DFT results

Q: What does r2SCAN+rVV10 give for Ca5As3 [P63/mcm] (remark: the magnetic order is undecided)?
A: The net moment is 0.12 μB/atom.

Q: What does DFT-r2SCAN give for TmCuIn₂ [I4/mmm, #139] (remark: 4f moments left out)?
A: The net moment is 0.00 μB/atom.

Task: estimate the DFT-r2SCAN result for ZrV2Al4 [I4/mmm].
Answer: net moment 0.00 μB/atom

Task: estimate the DFT-r2SCAN result for PaSc2Fe [Cmcm].
Answer: net moment 0.00 μB/atom

Q: What does DFT-r2SCAN give for Be₂(BO₃)F [R3̄c, #167]?
A: The net moment is 0.00 μB/atom.

Q: What does DFT-r2SCAN give for η2-CuAl?
A: The net moment is 0.00 μB/atom.

Q: What does DFT-HSE06 give for zircon lutetium orthovanadate?
A: The net moment is 0.00 μB/atom.

Q: What does DFT-r2SCAN give for Sc₂Fe₃Al [R3̄m, #166]?
A: The net moment is 0.00 μB/atom.